Simulation summary

trigonal Zr₃S₂Se₄ [P-3m1], neutral Zr vacancy defect (VZr) (next to 6 Se), 36-atom cell, from the pure elements
functional: DFT-r2SCAN
remark: doubtful: it includes the strain energy of another functional's geometry
defect formation energy: 8.03 eV

Sr2NCl [R-3m], neutral Sr vacancy, under +1% of biaxial strain in the (0001) plane, 28-atom cell, from the pure elements
functional: SevenNet-0+D3(BJ) (machine-learned potential)
defect formation energy: 3.30 eV

monoclinic ordered CdSe₀.₂Te₀.₈ [Cm], neutral Cd vacancy defect (VCd) (site 3 of 5), 30-atom cell, from the pure elements
functional: DFT-PBEsol
defect formation energy: 2.71 eV

zirconium disulfide (ZrS₂), neutral Zr vacancy defect (VZr) in a sheet, under -0.75% of biaxial strain in its plane, 36-atom cell, S-rich
functional: DFT-r2SCAN
remark: doubtful: it includes the strain energy of another functional's geometry
defect formation energy: 4.79 eV

niobium disulfide (NbS₂), neutral S vacancy defect (VS) in a sheet, 36-atom cell, S-rich
functional: DFT-PBE
defect formation energy: 1.54 eV

rhombohedral ordered MnS₀.₅Se₀.₅ [R-3m], neutral Mn vacancy defect (VMn), 28-atom cell, from the pure elements
functional: PET-OMat-S (machine-learned potential)
defect formation energy: -0.30 eV

SrCu2S2 [I4/mmm], neutral S-on-Cu antisite, 45-atom cell, from the pure elements
functional: DFT-PBEsol
defect formation energy: 1.80 eV

rutile-type silica, neutral O vacancy defect (VO), 24-atom cell, Si-rich
functional: RPBE
remark: doubtful: it includes the strain energy of another functional's geometry
defect formation energy: 2.19 eV

trigonal tellurium, neutral O interstitial (Oᵢ), 27-atom cell, from the pure elements
functional: r²SCAN+D4
remark: doubtful: it includes the strain energy of another functional's geometry
defect formation energy: -0.57 eV

trigonal GaCCl [P-3m1], neutral Ga self-interstitial (Gaᵢ), 24-atom cell, from the pure elements
functional: DFT-PBE
remark: doubtful: it includes the strain energy of another functional's geometry
defect formation energy: 1.03 eV

ZrN [P63/mmc], neutral N vacancy, 36-atom cell, Zr-rich
functional: DFT-PBE
defect formation energy: -0.21 eV

B4 magnesium oxide, neutral Mg vacancy defect (VMg), 36-atom cell, Mg-rich
functional: DFT-r2SCAN
remark: doubtful: it includes the strain energy of another functional's geometry
defect formation energy: 9.27 eV

rhombohedral SnGe₃SSe₃ [R3m], neutral Se vacancy defect (VSe) (site 2 of 3), 32-atom cell, from the pure elements
functional: DFT-PBEsol
remark: doubtful: it includes the strain energy of another functional's geometry
defect formation energy: 2.43 eV

tetragonal Cd₂Na₅As₃ [I4/mmm], neutral Na self-interstitial (Naᵢ), 30-atom cell, from the pure elements
functional: PET-OMAD-S (machine-learned potential)
defect formation energy: 0.05 eV

monoclinic cobalt aluminide (CoAl) [C2/m], neutral Al vacancy defect (VAl), 36-atom cell, Al-rich
functional: DFT-r2SCAN
remark: doubtful: it includes the strain energy of another functional's geometry
defect formation energy: 2.69 eV

cubic Li₁₅Si₄ [I-43d], neutral Si vacancy defect (VSi), 38-atom cell, Li-rich
functional: rSCAN
remark: doubtful: it includes the strain energy of another functional's geometry
defect formation energy: -0.17 eV

rhombohedral ordered Mg₀.₅Zn₀.₅Te [R3m], neutral antisite Te on the Zn sublattice (TeZn) (site 2 of 2), 32-atom cell, from the pure elements
functional: PET-OMat-S (machine-learned potential)
defect formation energy: 2.39 eV

cubic SnPtCdLi [F-43m], neutral antisite Sn on the Pt sublattice (SnPt), 32-atom cell, from the pure elements
functional: DFT-PBEsol
defect formation energy: 2.37 eV

zinc-blende ZnTe, neutral O interstitial (Oᵢ), 32-atom cell, from the pure elements
functional: DFT-PBE
defect formation energy: -0.16 eV

monoclinic Sc₅YN₆ [C2/m], neutral N vacancy defect (VN) (next to 6 Sc), 36-atom cell, from the pure elements
functional: DFT-r2SCAN
defect formation energy: 3.95 eV

trigonal WSiC₂ [P3m1], neutral Li interstitial (Liᵢ), 32-atom cell, from the pure elements
functional: DFT-PBE
remark: doubtful: it includes the strain energy of another functional's geometry
defect formation energy: 1.15 eV

trigonal Zn₃Hg₃SeTe₅ [P3m1], neutral Te vacancy defect (VTe) (site 4 of 5), 36-atom cell, from the pure elements
functional: DFT-PBEsol
defect formation energy: 1.65 eV

HfZrMo2Si2 [Pmc21], neutral Hf vacancy, 24-atom cell, from the pure elements
functional: vdW-DF-cx
remark: doubtful: it includes the strain energy of another functional's geometry
defect formation energy: 4.34 eV

cubic Si₅C₃ [P-43m], neutral C self-interstitial (Cᵢ), 32-atom cell, C-rich
functional: DFT-r2SCAN
remark: doubtful
defect formation energy: 1.63 eV

trigonal GeSi₅ [P3m1], neutral Si self-interstitial (Siᵢ), 24-atom cell, Ge-rich
functional: SCAN
remark: doubtful: it includes the strain energy of another functional's geometry
defect formation energy: 4.08 eV

Bi5SbTe9, neutral Te vacancy (site 5 of 9) in a sheet, 30-atom cell, from the pure elements
functional: PET-OMAD-S (machine-learned potential)
defect formation energy: 1.30 eV

8H-zinc sulfide [P6₃mc], neutral S vacancy defect (VS) (site 3 of 4), 48-atom cell, S-rich
functional: DFT-PBEsol
defect formation energy: 3.63 eV

monoclinic Al₂GaInO₆ [Cm], neutral Al vacancy defect (VAl) (4-fold site), 30-atom cell, from the pure elements
functional: PW91
remark: doubtful: it includes the strain energy of another functional's geometry
defect formation energy: 12.13 eV

grattarolaite (Fe₃PO₇), neutral O vacancy defect (VO) (2-fold site), 33-atom cell, from the pure elements
functional: DFT-PBEsol
remark: not the ground state; doubtful
defect formation energy: 4.02 eV

Ti4CN3 [R-3m], neutral Ti vacancy (next to 3 C and 3 N), 32-atom cell, from the pure elements
functional: optB88-vdW
remark: doubtful: it includes the strain energy of another functional's geometry
defect formation energy: 5.41 eV

cubic ruthenium (Ru) [Fm-3m], neutral single vacancy (VRu), 27-atom cell, from the pure elements
functional: DFT (LDA)
defect formation energy: 2.83 eV

tetragonal Al₉CuAgIr [P4mm], neutral C interstitial (Cᵢ), 24-atom cell, from the pure elements
functional: DFT-PBEsol
defect formation energy: 0.79 eV